ScTiN₂ in R3̄m was studied in r2SCAN, where its ΔHf equals -2.06 eV/atom.

manganese tungsten oxide in P2/c was studied in r²SCAN+U+rVV10, where its frequency of the lowest-lying optical mode equals 93 cm-1.

ZnFeGaO₄ in Imma was studied in r2SCAN, where its magnetization M equals 0.00 μB/atom.

In experiments on CdSnP2 (I-42d), the thermal conductivity is 14 W/(m K) (chalcopyrite, 300 K). Within r2SCAN, cadmium tin diphosphide chalcopyrite is found to have a r2SCAN-BTE κl ∥ a at room temperature of 16.97 W/mK, a phonon thermal conductivity along b at room temperature from r²SCAN Boltzmann transport calculations of 16.97 W/mK, a phonon thermal conductivity along the c axis at room temperature from r2SCAN Boltzmann transport calculations of 17.60 W/mK, a phonon MFP at 50% of cumulative κL at room temperature from the Boltzmann transport equation with r2SCAN of 330.4 nm, an isotope-pure κph at room temperature, averaged over directions (BTE, r2SCAN) of 17.94 W/mK and a fractional four-phonon contribution to the inverse lifetime of heat-carrying phonons at room temperature from Boltzmann transport theory at the r2SCAN level of 16.4 %.

Within r²SCANh, Cu₂HgSiSeS₃ in Pmn2₁ is found to have a theoretical energy gap of 1.32 eV.

Within r²SCAN+rVV10, Y₂PdSb₂ in P4̄m2 is found to have an atomic volume of 26.1 Å³/atom.

Rh3Te2 in Cmcm was studied in r2SCAN, where its shear modulus μ equals 56 GPa and its modulus of elasticity equals 150 GPa.

Within r2SCAN, Ni2AlGe3 in P-4m2 is found to have a ΔHf of -0.28 eV/atom.